| formula | symmetry | functional | result |
|---|---|---|---|
| AuPd | P-6m2 | RPA@r2SCAN | ΔEf -0.1 eV atom⁻¹ |
| AuCuIn2Te4 | I-42m | PET-OMat-S (machine-learned potential) | mean atomic volume 33 Å3/atom |
| Zn4Se3Te | R3m | DFT-LDA | lowest optical-branch frequency at the BZ center (negative for an imaginary mode) 37.32 1/cm |
| CsAgHgSe2 | I-4m2 | LAK | mean atomic volume 31 Å3/atom |